DFT results

Crystal  Space group  System  Method  Remark  Result
MgO  Fm-3m  F on O's site next to Li on Mg's site, in its lowest form at each charge  HSE06  not checked against measurements  formation energy change ΔE_form of the defect in charge state 0 for a -1.5% hydrostatic change in cell volume 1 meV; formation energy change ΔE_form of the defect in charge state 0 for a +1.5% hydrostatic change in cell volume -6 meV; strain-induced change in formation energy of the defect in charge state 0, most favourable orientation, (001) biaxial strain of -2% -26 meV; strain-induced change in formation energy of the defect in charge state 0, most favourable orientation, (001) biaxial strain of +2% -42 meV; change in defect formation energy at -1% strain under uniaxial stress along [110] for charge state 0, most favorable orientation -3 meV; change in defect formation energy at +1% strain under uniaxial stress along [110] for charge state 0, most favorable orientation -8 meV
zinc-blende GaP  F-43m  Ru on Ga's site, in its lowest form at each charge  HSE06  not checked against measurements  formation energy change ΔE_form of the defect in charge state 0 for a -1.5% hydrostatic change in cell volume -38 meV; formation energy change ΔE_form of the defect in charge state 0 for a +1.5% hydrostatic change in cell volume 37 meV; strain-induced change in formation energy of the defect in charge state 0, most favourable orientation, (001) biaxial strain of -2% -144 meV; strain-induced change in formation energy of the defect in charge state 0, most favourable orientation, (001) biaxial strain of +2% -19 meV; change in defect formation energy at -1% strain under uniaxial stress along [110] for charge state 0, most favorable orientation -31 meV; change in defect formation energy at +1% strain under uniaxial stress along [110] for charge state 0, most favorable orientation -39 meV
hexagonal GaN  -  Ga-site Cd adjacent to N-site As (CdGa–AsN), in its lowest form at each charge  HSE06  not checked against measurements  formation energy change ΔE_form of the defect in charge state 0 for a -1.5% hydrostatic change in cell volume 447 meV; formation energy change ΔE_form of the defect in charge state 0 for a +1.5% hydrostatic change in cell volume -435 meV; change in defect formation energy at -2% biaxial strain in the (001) plane for charge state 0 785 meV; change in defect formation energy at +2% biaxial strain in the (001) plane for charge state 0 -810 meV; change in defect formation energy at -1% strain under uniaxial stress along [100] for charge state 0, most favorable orientation 99 meV; change in defect formation energy at +1% strain under uniaxial stress along [100] for charge state 0, most favorable orientation -197 meV
Ge-I  -  F interstitial adjacent to an In substitutional (F_i–In_Ge), in its lowest form at each charge  HSE06  the pair may not be bound  formation energy change ΔE_form at the VBM for defect charge -2 and a -1.5% hydrostatic change in cell volume 133 meV; formation energy change ΔE_form at the VBM for defect charge -2 and a +1.5% hydrostatic change in cell volume -130 meV; strain-induced change in formation energy of the defect in charge state -2 with the Fermi level at the valence band maximum, most favourable orientation, (001) biaxial strain of -2% 28 meV; formation enthalpy change of the defect in charge state -2 with uniaxial loading along [110] to -1% strain, preferred orientation, Fermi energy at the valence-band edge -86 meV; formation enthalpy change of the defect in charge state -2 with uniaxial loading along [110] to +1% strain, preferred orientation, Fermi energy at the valence-band edge -149 meV
diamond (C)  -  Mg–vacancy pair (VC–MgC), in its lowest form at each charge  HSE06  the spin is unsure  formation energy change ΔE_form of the defect in charge state 0 for a -1.5% hydrostatic change in cell volume 267 meV; formation energy change ΔE_form of the defect in charge state 0 for a +1.5% hydrostatic change in cell volume -271 meV; strain-induced change in formation energy of the defect in charge state 0, most favourable orientation, (001) biaxial strain of -2% 556 meV; strain-induced change in formation energy of the defect in charge state 0, most favourable orientation, (001) biaxial strain of +2% -697 meV; change in defect formation energy at -1% strain under uniaxial stress along [110] for charge state 0, most favorable orientation 118 meV; change in defect formation energy at +1% strain under uniaxial stress along [110] for charge state 0, most favorable orientation -204 meV
wurtzite AlN  P63mc  B on Al's site next to Ca on Al's site, in its lowest form at each charge  HSE06  not checked against measurements  formation energy change ΔE_form at the VBM for defect charge -1 and a -1.5% hydrostatic change in cell volume 122 meV; formation energy change ΔE_form at the VBM for defect charge -1 and a +1.5% hydrostatic change in cell volume -130 meV; formation enthalpy change of the defect in charge state -1 with +2% equibiaxial strain in the (001) plane, Fermi energy at the valence-band edge -711 meV; formation enthalpy change of the defect in charge state -1 with uniaxial loading along [100] to -1% strain, preferred orientation, Fermi energy at the valence-band edge 21 meV; formation enthalpy change of the defect in charge state -1 with uniaxial loading along [100] to +1% strain, preferred orientation, Fermi energy at the valence-band edge -174 meV
rutile SnO2  P42/mnm  Sn-site Zn adjacent to Sn-site Nb (ZnSn–NbSn), in its lowest form at each charge  HSE06  not checked against measurements  formation energy change ΔE_form at the VBM for defect charge -1 and a -1.5% hydrostatic change in cell volume -5 meV; formation energy change ΔE_form at the VBM for defect charge -1 and a +1.5% hydrostatic change in cell volume -3 meV; formation enthalpy change of the defect in charge state -1 with -2% equibiaxial strain in the (001) plane, Fermi energy at the valence-band edge 36 meV; formation enthalpy change of the defect in charge state -1 with +2% equibiaxial strain in the (001) plane, Fermi energy at the valence-band edge -63 meV; formation enthalpy change of the defect in charge state -1 with uniaxial loading along [100] to -1% strain, preferred orientation, Fermi energy at the valence-band edge 7 meV; formation enthalpy change of the defect in charge state -1 with uniaxial loading along [100] to +1% strain, preferred orientation, Fermi energy at the valence-band edge -3 meV
hexagonal La2O3  P-3m1  La-site Si adjacent to La-site Ge (SiLa–GeLa), in its lowest form at each charge  HSE06  not checked against measurements  formation energy change ΔE_form of the defect in charge state 0 for a -1.5% hydrostatic change in cell volume -80 meV; formation energy change ΔE_form of the defect in charge state 0 for a +1.5% hydrostatic change in cell volume 42 meV; change in defect formation energy at -2% biaxial strain in the (001) plane for charge state 0 -826 meV; change in defect formation energy at +2% biaxial strain in the (001) plane for charge state 0 507 meV; change in defect formation energy at -1% strain under uniaxial stress along [100] for charge state 0, most favorable orientation -79 meV; change in defect formation energy at +1% strain under uniaxial stress along [100] for charge state 0, most favorable orientation 10 meV
CaF2  Fm-3m  vacancy of Ca next to interstitial F, in its lowest form at each charge  HSE06  not checked against measurements  formation energy change ΔE_form at the VBM for defect charge -1 and a -1.5% hydrostatic change in cell volume 123 meV; formation energy change ΔE_form at the VBM for defect charge -1 and a +1.5% hydrostatic change in cell volume -130 meV; strain-induced change in formation energy of the defect in charge state -1 with the Fermi level at the valence band maximum, most favourable orientation, (001) biaxial strain of -2% 147 meV; strain-induced change in formation energy of the defect in charge state -1 with the Fermi level at the valence band maximum, most favourable orientation, (001) biaxial strain of +2% -404 meV; formation enthalpy change of the defect in charge state -1 with uniaxial loading along [110] to -1% strain, preferred orientation, Fermi energy at the valence-band edge 10 meV; formation enthalpy change of the defect in charge state -1 with uniaxial loading along [110] to +1% strain, preferred orientation, Fermi energy at the valence-band edge -62 meV
monoclinic ZrO2  P21/c  Zr-site Si adjacent to Zr-site Al (SiZr–AlZr), in its lowest form at each charge  HSE06  not checked against measurements  formation energy change ΔE_form at the VBM for defect charge -1 and a -1.5% hydrostatic change in cell volume -90 meV; formation energy change ΔE_form at the VBM for defect charge -1 and a +1.5% hydrostatic change in cell volume 104 meV; formation enthalpy change of the defect in charge state -1 with -2% equibiaxial strain in the (001) plane, Fermi energy at the valence-band edge -663 meV; formation enthalpy change of the defect in charge state -1 with +2% equibiaxial strain in the (001) plane, Fermi energy at the valence-band edge 416 meV; ΔE^f (q = -1, EF = Ev, σ ∥ [100], ε = -1%) -75 meV; ΔE^f (q = -1, EF = Ev, σ ∥ [100], ε = +1%) 83 meV
wurtzite BeO  P63mc  vacancy of Be next to a vacancy of Be, in its lowest form at each charge  HSE06  the spin is unsure; not checked against measurements  formation energy change ΔE_form at the VBM for defect charge -1 and a -1.5% hydrostatic change in cell volume 105 meV; formation energy change ΔE_form at the VBM for defect charge -1 and a +1.5% hydrostatic change in cell volume -122 meV; formation enthalpy change of the defect in charge state -1 with -2% equibiaxial strain in the (001) plane, Fermi energy at the valence-band edge 163 meV; formation enthalpy change of the defect in charge state -1 with +2% equibiaxial strain in the (001) plane, Fermi energy at the valence-band edge -433 meV; formation enthalpy change of the defect in charge state -1 with uniaxial loading along [100] to -1% strain, preferred orientation, Fermi energy at the valence-band edge 36 meV; formation enthalpy change of the defect in charge state -1 with uniaxial loading along [100] to +1% strain, preferred orientation, Fermi energy at the valence-band edge -80 meV
zinc-blende GaAs  -  Ga-site Zn adjacent to a Ga-on-As antisite defect (ZnGa–GaAs), in its lowest form at each charge  HSE06  -  formation energy change ΔE_form at the VBM for defect charge -1 and a -1.5% hydrostatic change in cell volume 51 meV; formation energy change ΔE_form at the VBM for defect charge -1 and a +1.5% hydrostatic change in cell volume -56 meV; strain-induced change in formation energy of the defect in charge state -1 with the Fermi level at the valence band maximum, most favourable orientation, (001) biaxial strain of -2% -45 meV; strain-induced change in formation energy of the defect in charge state -1 with the Fermi level at the valence band maximum, most favourable orientation, (001) biaxial strain of +2% -253 meV; formation enthalpy change of the defect in charge state -1 with uniaxial loading along [110] to -1% strain, preferred orientation, Fermi energy at the valence-band edge -80 meV; formation enthalpy change of the defect in charge state -1 with uniaxial loading along [110] to +1% strain, preferred orientation, Fermi energy at the valence-band edge -84 meV
monoclinic HfO2  P21/c  O-site S adjacent to Hf-site Ca (SO–CaHf), in its lowest form at each charge  HSE06  not checked against measurements  formation energy change ΔE_form of the defect in charge state 0 for a -1.5% hydrostatic change in cell volume 326 meV; formation energy change ΔE_form of the defect in charge state 0 for a +1.5% hydrostatic change in cell volume -302 meV; change in defect formation energy at -2% biaxial strain in the (001) plane for charge state 0 647 meV; change in defect formation energy at +2% biaxial strain in the (001) plane for charge state 0 -677 meV; ΔE^f (q = 0, σ ∥ [100], ε = -1%) 214 meV; ΔE^f (q = 0, σ ∥ [100], ε = +1%) -209 meV
Si2N2O  Cmc21  P on Si's site next to P on Si's site, in its lowest form at each charge  HSE06  not checked against measurements  formation energy change ΔE_form at the VBM for defect charge -2 and a -1.5% hydrostatic change in cell volume 136 meV; formation energy change ΔE_form at the VBM for defect charge -2 and a +1.5% hydrostatic change in cell volume -136 meV; formation enthalpy change of the defect in charge state -2 with -2% equibiaxial strain in the (001) plane, Fermi energy at the valence-band edge 380 meV; formation enthalpy change of the defect in charge state -2 with +2% equibiaxial strain in the (001) plane, Fermi energy at the valence-band edge -338 meV; ΔE^f (q = -2, EF = Ev, σ ∥ [100], ε = -1%) 26 meV; ΔE^f (q = -2, EF = Ev, σ ∥ [100], ε = +1%) -45 meV
C-type Sc2O3  -  Sc vacancy adjacent to Sc-site Mg (VSc–MgSc), in its lowest form at each charge  HSE06  the supercell may bias an open shell's anisotropy; not checked against measurements  formation energy change ΔE_form at the VBM for defect charge -1 and a -1.5% hydrostatic change in cell volume 32 meV; formation energy change ΔE_form at the VBM for defect charge -1 and a +1.5% hydrostatic change in cell volume -53 meV; strain-induced change in formation energy of the defect in charge state -1 with the Fermi level at the valence band maximum, most favourable orientation, (001) biaxial strain of -2% -193 meV; strain-induced change in formation energy of the defect in charge state -1 with the Fermi level at the valence band maximum, most favourable orientation, (001) biaxial strain of +2% -324 meV; formation enthalpy change of the defect in charge state -1 with uniaxial loading along [110] to -1% strain, preferred orientation, Fermi energy at the valence-band edge -110 meV; formation enthalpy change of the defect in charge state -1 with uniaxial loading along [110] to +1% strain, preferred orientation, Fermi energy at the valence-band edge -89 meV
alpha-quartz SiO2  -  F interstitial adjacent to Si-site Al (F_i–Al_Si), in its lowest form at each charge  HSE06  the supercell may bias an open shell's anisotropy; not checked against measurements  formation energy change ΔE_form at the VBM for defect charge -1 and a -1.5% hydrostatic change in cell volume 125 meV; formation energy change ΔE_form at the VBM for defect charge -1 and a +1.5% hydrostatic change in cell volume -129 meV; formation enthalpy change of the defect in charge state -1 with -2% equibiaxial strain in the (001) plane, Fermi energy at the valence-band edge 314 meV; formation enthalpy change of the defect in charge state -1 with +2% equibiaxial strain in the (001) plane, Fermi energy at the valence-band edge -352 meV; formation enthalpy change of the defect in charge state -1 with uniaxial loading along [100] to -1% strain, preferred orientation, Fermi energy at the valence-band edge 79 meV; formation enthalpy change of the defect in charge state -1 with uniaxial loading along [100] to +1% strain, preferred orientation, Fermi energy at the valence-band edge -102 meV
α-Al2O3  R-3c  O-site Cl adjacent to O-site Cl (ClO–ClO), in its lowest form at each charge  HSE06  not checked against measurements  formation energy change ΔE_form of the defect in charge state 0 for a -1.5% hydrostatic change in cell volume 773 meV; formation energy change ΔE_form of the defect in charge state 0 for a +1.5% hydrostatic change in cell volume -766 meV; change in defect formation energy at -2% biaxial strain in the (001) plane for charge state 0 1769 meV; change in defect formation energy at +2% biaxial strain in the (001) plane for charge state 0 -1781 meV; change in defect formation energy at -1% strain under uniaxial stress along [100] for charge state 0, most favorable orientation 284 meV; change in defect formation energy at +1% strain under uniaxial stress along [100] for charge state 0, most favorable orientation -338 meV
bixbyite In2O3  Ia-3  In-site Zr adjacent to O-site N (ZrIn–NO), in its lowest form at each charge  HSE06  the pair may not be bound; not checked against measurements  formation energy change ΔE_form at the VBM for defect charge +2 and a -1.5% hydrostatic change in cell volume 69 meV; formation energy change ΔE_form at the VBM for defect charge +2 and a +1.5% hydrostatic change in cell volume -68 meV; strain-induced change in formation energy of the defect in charge state +2 with the Fermi level at the valence band maximum, most favourable orientation, (001) biaxial strain of -2% -12 meV; strain-induced change in formation energy of the defect in charge state +2 with the Fermi level at the valence band maximum, most favourable orientation, (001) biaxial strain of +2% -160 meV; formation enthalpy change of the defect in charge state +2 with uniaxial loading along [110] to -1% strain, preferred orientation, Fermi energy at the valence-band edge -27 meV; formation enthalpy change of the defect in charge state +2 with uniaxial loading along [110] to +1% strain, preferred orientation, Fermi energy at the valence-band edge -43 meV
beta-Si3N4  P63/m  Si-site C adjacent to Si-site Al (CSi–AlSi), in its lowest form at each charge  HSE06  the pair may not be bound; the supercell may bias an open shell's anisotropy; not checked against measurements  formation energy change ΔE_form at the VBM for defect charge -2 and a -1.5% hydrostatic change in cell volume 25 meV; formation energy change ΔE_form at the VBM for defect charge -2 and a +1.5% hydrostatic change in cell volume -36 meV; formation enthalpy change of the defect in charge state -2 with -2% equibiaxial strain in the (001) plane, Fermi energy at the valence-band edge -317 meV; formation enthalpy change of the defect in charge state -2 with +2% equibiaxial strain in the (001) plane, Fermi energy at the valence-band edge 203 meV; formation enthalpy change of the defect in charge state -2 with uniaxial loading along [100] to -1% strain, preferred orientation, Fermi energy at the valence-band edge -83 meV; formation enthalpy change of the defect in charge state -2 with uniaxial loading along [100] to +1% strain, preferred orientation, Fermi energy at the valence-band edge -5 meV
sphalerite ZnSe  -  Se-site N adjacent to Se-site Cl (NSe–ClSe), in its lowest form at each charge  HSE06  not checked against measurements  formation energy change ΔE_form of the defect in charge state 0 for a -1.5% hydrostatic change in cell volume -147 meV; formation energy change ΔE_form of the defect in charge state 0 for a +1.5% hydrostatic change in cell volume 137 meV; strain-induced change in formation energy of the defect in charge state 0, most favourable orientation, (001) biaxial strain of -2% -192 meV; strain-induced change in formation energy of the defect in charge state 0, most favourable orientation, (001) biaxial strain of +2% 111 meV; change in defect formation energy at -1% strain under uniaxial stress along [110] for charge state 0, most favorable orientation -53 meV; change in defect formation energy at +1% strain under uniaxial stress along [110] for charge state 0, most favorable orientation 11 meV
C-type Y2O3  -  H interstitial adjacent to Y-site Ge (H_i–Ge_Y), in its lowest form at each charge  HSE06  not checked against measurements  formation energy change ΔE_form of the defect in charge state 0 for a -1.5% hydrostatic change in cell volume 102 meV; formation energy change ΔE_form of the defect in charge state 0 for a +1.5% hydrostatic change in cell volume -110 meV; strain-induced change in formation energy of the defect in charge state 0, most favourable orientation, (001) biaxial strain of -2% 11 meV; strain-induced change in formation energy of the defect in charge state 0, most favourable orientation, (001) biaxial strain of +2% -226 meV; change in defect formation energy at -1% strain under uniaxial stress along [110] for charge state 0, most favorable orientation -10 meV; change in defect formation energy at +1% strain under uniaxial stress along [110] for charge state 0, most favorable orientation -48 meV
rock-salt ZrN  Fm-3m  Zr-site Li (LiZr)  GGA-PBEsol  not checked against measurements  change in defect formation energy at -1.5% volumetric strain under hydrostatic deformation -85 meV; change in defect formation energy at +1.5% volumetric strain under hydrostatic deformation 74 meV; strain-induced change in formation energy, (001) biaxial strain of -2% -240 meV; strain-induced change in formation energy, (001) biaxial strain of +2% 107 meV; formation energy relative to the unstrained crystal at -1% strain under [100] uniaxial stress -46 meV; formation energy relative to the unstrained crystal at +1% strain under [100] uniaxial stress 28 meV
body-centered cubic Nb  -  Sc substitutional (ScNb)  GGA-PBEsol  this method makes the host too soft in shear; a doubtful electronic state; this method missed its lab check  change in defect formation energy at -1.5% volumetric strain under hydrostatic deformation 57 meV; change in defect formation energy at +1.5% volumetric strain under hydrostatic deformation -60 meV; strain-induced change in formation energy, (110) biaxial strain of -2% 39 meV; strain-induced change in formation energy, (110) biaxial strain of +2% -33 meV; formation energy relative to the unstrained crystal at -1% strain under [100] uniaxial stress 11 meV; formation energy relative to the unstrained crystal at +1% strain under [100] uniaxial stress -13 meV
4H-SiC  P63mc  vacancy of Si next to interstitial H, in its lowest form at each charge  HSE06  not checked against measurements  formation energy change ΔE_form at the VBM for defect charge -2 and a -1.5% hydrostatic change in cell volume 80 meV; formation energy change ΔE_form at the VBM for defect charge -2 and a +1.5% hydrostatic change in cell volume -93 meV; formation enthalpy change of the defect in charge state -2 with -2% equibiaxial strain in the (001) plane, Fermi energy at the valence-band edge -65 meV; formation enthalpy change of the defect in charge state -2 with +2% equibiaxial strain in the (001) plane, Fermi energy at the valence-band edge -434 meV; formation enthalpy change of the defect in charge state -2 with uniaxial loading along [100] to -1% strain, preferred orientation, Fermi energy at the valence-band edge -130 meV; formation enthalpy change of the defect in charge state -2 with uniaxial loading along [100] to +1% strain, preferred orientation, Fermi energy at the valence-band edge -130 meV